Computed values

PBEsol gives the (001) surface of Ba2VO4 (I4/mmm) (6.6 Å film) a density of electronic states g(E) within roughly 0.2 eV on either side of the Fermi level of 0.472 states/eV per atom, a spin polarization near the Fermi level of 81.62 % and a maximum local spin moment of 0.523 Bohr magnetons.
PBEsol predicts that Pd3Ag4 (Immm, no. 71) has a density of electronic states g(E) within roughly 0.2 eV on either side of the Fermi level of 0.364 states/eV per atom.
vdW-DF-C09 predicts that a (10-10) film of Ag5Al (thickness ≈ 9 Å, indexed as {11-20} in the underlying hexagonal cell) (remark: doubtful) has a density of electronic states g(E) within roughly 0.2 eV on either side of the Fermi level of 0.382 states/eV per atom.
r2SCAN gives the Au3Ag2In2 (001) surface (P-1, no. 2) (13.2 Å thin film) (remark: doubtful) a density of electronic states g(E) within roughly 0.2 eV on either side of the Fermi level of 0.298 states/eV per atom.
GAM gives a (010) film of Pd3Te2 (thickness: approx. 11 Å) a density of electronic states g(E) within roughly 0.2 eV on either side of the Fermi level of 0.615 states/eV per atom.
PBEsol predicts that the Ti2Mo2Ru (110) surface (I4/mmm, no. 139) (4.4 Å thin film) has a density of electronic states g(E) within roughly 0.2 eV on either side of the Fermi level of 1.155 states/eV per atom.
r2SCAN+D3(BJ) predicts that the Ag2ZnF5 (001) surface (Cmcm, no. 63) (15.9 Å thin film) has a density of electronic states g(E) within roughly 0.2 eV on either side of the Fermi level of 0.554 states/eV per atom.
LDA predicts that the LaRhAsO (100) surface (P4/nmm, no. 129) (4.1 Å thin film) has a density of electronic states g(E) within roughly 0.2 eV on either side of the Fermi level of 0.874 states/eV per atom.
HSE06 gives the V5GaAl2 (100) surface (I4/mmm, no. 139) (5.5 Å thin film) a density of electronic states g(E) within roughly 0.2 eV on either side of the Fermi level of 0.621 states/eV per atom.
r2SCAN gives the VCo3 (311) surface (Pm-3m, no. 221) (5.2 Å thin film) (remark: doubtful) a density of electronic states g(E) within roughly 0.2 eV on either side of the Fermi level of 0.874 states/eV per atom, a spin polarization near the Fermi level of -53.05 % and a maximum local spin moment of 2.147 Bohr magnetons.
r2SCAN gives a (10-10) film of TiNbNi2Zn2 (about 15 Å thick, with Co for the outermost Ni) a density of electronic states g(E) within roughly 0.2 eV on either side of the Fermi level of 0.615 states/eV per atom, a spin polarization near the Fermi level of -3.44 % and a maximum local spin moment of 1.611 Bohr magnetons.
r2SCAN predicts that Sr2Ca2Mg (I4/mmm, no. 139) has a density of electronic states g(E) within roughly 0.2 eV on either side of the Fermi level of 1.069 states/eV per atom.
r2SCAN gives the (100) surface of Ag3Sn (Imm2) (7.8 Å film) a density of electronic states g(E) within roughly 0.2 eV on either side of the Fermi level of 0.317 states/eV per atom.
optPBE-vdW predicts that a (001) film of Sc5Bi4Se (about 15 Å thick, orientation given in the ordered crystal's axes, with indium in place of the outermost bismuth) has a density of electronic states g(E) within roughly 0.2 eV on either side of the Fermi level of 0.589 states/eV per atom.
PBEsol predicts that the Mn2Pd6Ag (100) surface (C2/m, no. 12) (8.2 Å thin film) (remark: not the ground state) has a density of electronic states g(E) within roughly 0.2 eV on either side of the Fermi level of 0.875 states/eV per atom, a spin polarization near the Fermi level of 6.80 % and a maximum local spin moment of 4.141 Bohr magnetons.
r2SCAN predicts that CrIr2Rh (I-4m2, no. 119) has a density of electronic states g(E) within roughly 0.2 eV on either side of the Fermi level of 0.886 states/eV per atom, a ⟨vF⟩ of 4.489 10⁵ m/s, a spin polarization near the Fermi level of 20.61 % and a maximum local spin moment of 2.312 Bohr magnetons.
PBEsol predicts that HgGeSe (P3m1, no. 156) has a density of electronic states g(E) within roughly 0.2 eV on either side of the Fermi level of 0.244 states/eV per atom, a ⟨vF⟩ of 7.473 10⁵ m/s, a shear modulus (VRH average) of 12.85 GPa, a polycrystalline Young's modulus (Hill) of 34.07 GPa, an elastic stiffness constant C11 of 60.12 GPa and an elastic stiffness constant C12 of 14.34 GPa.
r2SCAN predicts that the MgLaCu2Ga2 (10-10) surface (P-3m1, no. 164) (11.0 Å thin film) has a density of electronic states g(E) within roughly 0.2 eV on either side of the Fermi level of 0.613 states/eV per atom.
LDA gives the (010) surface of Au3GeSb (P-1) (18.7 Å film) (remark: doubtful) a density of electronic states g(E) within roughly 0.2 eV on either side of the Fermi level of 0.372 states/eV per atom.
PBEsol gives the IrNiCuAl (110) surface (F-43m, no. 216) (6.2 Å thin film) a density of electronic states g(E) within roughly 0.2 eV on either side of the Fermi level of 0.958 states/eV per atom.
r2SCAN gives the Cr3Rh7 (110) surface (C2/m, no. 12) (14.4 Å thin film) (remark: not the ground state; doubtful) a density of electronic states g(E) within roughly 0.2 eV on either side of the Fermi level of 1.022 states/eV per atom and a spin polarization near the Fermi level of 35.78 %.
LDA predicts that WRh (P4/mmm, no. 123) has a density of electronic states g(E) within roughly 0.2 eV on either side of the Fermi level of 0.505 states/eV per atom and a ⟨vF⟩ of 7.143 10⁵ m/s.
r2SCAN+rVV10 gives the (110) surface of Sc3Ru2Cu (P4/mmm) (4.5 Å film) a density of electronic states g(E) within roughly 0.2 eV on either side of the Fermi level of 0.829 states/eV per atom.
WC predicts that γ-ZrH has a density of electronic states g(E) within roughly 0.2 eV on either side of the Fermi level of 0.546 states/eV per atom.